Simulation summary

## AlAs (F-43m), under a constant hydrostatic tension of 2 GPa, in tension along [100], other stresses relaxed, stress and strain counted from the hydrostatic state
DFT (r2SCAN) results
bond distance r_Al–As (bond with the largest elongation, ε_tensile = 27.5%): 2.669 angstrom
bond distance r_Al–As (bond with the largest elongation, ε_tensile = 30%): 2.692 angstrom
bond distance r_Al–As (bond with the largest elongation, ε_tensile = 32.5%): 2.717 angstrom
bond distance r_Al–As (bond with the largest elongation, ε_tensile = 35%): 2.736 angstrom
bond distance r_Al–As (bond with the largest elongation, ε_tensile = 37.5%): 2.758 angstrom
bond distance r_Al–As (bond with the largest elongation, ε_tensile = 40%): 2.771 angstrom